crystal, space group, system, theory, remark, result
Ba2LaNbO6, C2/m, -3.6% biaxial strain in the (001) plane, PET-OMAD-S (machine-learned potential), without LO-TO splitting, highest Γ-point phonon frequency 740 cm^-1
CuCo, R3̄m, in the RhCo lattice, vdW-DF-cx, -, total magnetic moment per atom 0.8 μB/atom
ordered Mg₀.₅Hg₀.₅Te, R3̄m, -, r²SCAN, -, density of states within about 0.4 eV of the Fermi energy 0.420 states/eV per atom; energy per atom referenced to the P4/mmm atomic arrangement 52.30 meV/atom
Pb₂TiTaO₆, P4/mmm, "uniaxially strained by +1% along [100], zero transverse strain", SevenNet-l3i5 (machine-learned potential), -, energy relative to the unstrained structure 1.214 meV/atom; σ_uniaxial (tensile > 0) 2.886 GPa